Calculated properties

PdNiSi2 (P2_1/m) / DFT-r2SCAN / average nearest-neighbor distance around Pd (CN = 10): 2.619 Å